Simulation summary

Crystal  Symmetry  System  Method  Remark  Result
gas-phase ion-pair formation e⁻ + BPhCl2 → BCl2⁺ + Ph⁻ + e⁻  -  -  CCSD(T)//ωB97X-D3(BJ)  not checked against measurements  thermochemical onset at 0 K 11.35 eV
h-BN  P63/mmc  Al on B's site next to N on B's site, at the measured lattice, charge +1, spin 1/2, about C1 symmetry, nucleus: N with 1 N at 1.34 Å, 1 B at 1.46 Å and 1 Al at 1.80 Å, 1.34 Å from the atom with the most spin  HSE06  -  nitrogen-14 hyperfine interaction tensor eigenvalue closest to zero -3.74 MHz; nitrogen-14 hyperfine interaction tensor eigenvalue with the middle absolute value -4.39 MHz; largest-magnitude principal component of the nitrogen-14 hyperfine interaction 20.5 MHz; core-polarization correction to the ¹⁴N Fermi-contact hyperfine coupling -7.06 MHz
rutile SnO2  P42/mnm  Sb on Sn's site next to a vacancy of O, in its lowest form at each charge  HSE06  not checked against measurements  minimum eigenvalue of the elastic dipole tensor P(q = +1), electron chemical potential at the VBM (positive for a defect that expands the host) -3.3 eV; elastic dipole tensor, middle principal component, q = +1, EF at VBM, positive if the defect expands the lattice -0.2 eV; maximum eigenvalue of the elastic dipole tensor Pij for q = +1 and EF = E_VBM (positive = expansive) 6.9 eV
zinc blende GaP  No. 216  H interstitial defect neighboring a H interstitial defect (H_{i}–H_{i}), charge 0, atom: P with 4 Ga at 2.35 to 2.39 Å, 2.8 Å from the defect  HSE06 ΔSCF on r2SCAN geometries  such values missed their lab check, which had only other elements; one k-point can split like atoms by about 0.3 eV  change in phosphorus 2p binding energy from its perfect-crystal value -0.04 eV
a-InGaZnO (In:Ga:Zn = 1:4:1)  -  O atom (bonded to 2 Ga and 1 Zn; 3.87 Å from the defect) at an O vacancy holding two H (charge +2; as one H on metal and a hydroxyl; the missing O was bonded to 1 In, 1 Ga and 1 Zn; nearest metals Ga at 2.1 Å, Zn at 2.2 Å, In at 2.7 Å, Ga at 2.8 Å and Zn at 3.1 Å)  HSE06 on r2SCAN geometries  such values missed their lab check; a learned potential made the glass  ¹⁷O C_Q 6.41 MHz
corundum (Al2O3)  -  Se-on-O substitution (SeO), charge +1, spin 1/2, about C2 symmetry, nucleus: Al with 5 O at 1.75 to 2.11 Å and 1 Se at 2.18 Å, 2.18 Å from the atom with the most spin, mean of 2 alike  HSE06  this charge is never the stable one; the isotropic part lacks core polarization  smallest-magnitude principal value of the ²⁷Al hyperfine tensor -15.9 MHz; intermediate-magnitude principal component of A(²⁷Al) -16.3 MHz; largest-magnitude principal value of the ²⁷Al hyperfine tensor -16.4 MHz
interstitial In near the interface of amorphous SiO2 on amorphous InGaZnO4 (model 2)  -  0.6 Å into the amorphous SiO2 from interface 1, bonded to 6 O at charge +3, bonded to 6 O at charge +1, Fermi level at the VBM of amorphous InGaZnO4, against tetragonal In  r2SCAN  one site in one model; not checked against measurements  E^f (q = +2) -2.76 eV; E^f (q = +1) -1.81 eV
yttrium interstitial in amorphous Ta50C25N25  -  initially placed in the largest voids and relaxed, averaged over sites  RPBE on r2SCAN geometries  the same calculation in r2SCAN missed its lab check; a learned potential made the glass; single hops understate the barrier to diffusion  single-hop diffusion barrier, easiest hop 2.37 eV; solution energy at the saddle point of the lowest-barrier hop, relative to bulk Y 2.41 eV
aqueous oxidation of the Ge-Ge bond of GeH3-GeH3 (a cluster model of germanium) by H2O2 with NH3  -  microsolvated by 3 additional waters, 1 M etchant with its components preassociated, oxidation in a single step  ωB97M-V/SMD//B3LYP-D4  this method missed its lab check; ωB97M-V's barriers for Ge and SiGe are far above those from measured etch rates  gas-phase electronic energy component of the Gibbs free energy of activation at 25 °C 88.6 kJ/mol; implicit solvation contribution to the free energy barrier at 25 °C 3.5 kJ/mol; ZPE contribution to ΔG‡ at 25 °C 4.1 kJ/mol; ΔH‡_thermal (25 °C, excl. ZPE) 0.5 kJ/mol; activation entropy term −TΔS‡ at 25 °C 50.3 kJ/mol
a-InGaZnO (In:Ga:Zn = 2:1:2)  -  In atom (neighbours O at 2.06, 2.06, 2.19 and 2.22 Å; H at 1.85 and 2.37 Å; nearest metal In at 3.12 Å; 1.85 Å from the defect) at an O vacancy holding two H (charge 0; as two H on metals; the missing O was bonded to 1 In, 1 Ga and 1 Zn; nearest metals Ga at 1.7 Å, Zn at 2.1 Å, In at 2.2 Å, Zn at 3.4 Å and Ga at 3.5 Å)  r2SCAN  not checked against measurements; a learned potential made the glass; with the core hole its sign may differ  initial-state contribution to the In 1s binding energy shift from the average over In atoms in the defect-free film 0.10 eV; initial-state In 1s core-level binding energy shift relative to the same atom in the defect-free structure 0.32 eV
protolytic elimination of HCl from SiCl(OH)3 + H2O to form Si(OH)4 in the gas phase  -  -  ωB97X-D3(BJ)  -  length of the new silicon–oxygen bond in the first reaction product 1.64 angstrom; Mayer bond order of the new Si-O bond in the first product 1.25; Hirshfeld charge q(Si) in the first product 0.57 e; r(H–Cl) for the bond formed in the second product 1.28 angstrom; Mayer bond order (MBO) of the newly formed H–Cl bond in the second product 0.99
a Si dangling bond (backed by three O) near the interface of SiO2 on Si(001) (model 4)  -  3.3 Å into the amorphous SiO2 from interface 1, total charge 0, reaction: Si• + H2O → Si-OH + H  r2SCAN  one path at one site in one model; the bonds that change differ from those named; a higher saddle may be missing; only one step of a longer route, starting from an intermediate; not checked against measurements  back-reaction barrier, Eb,rev 0.60 eV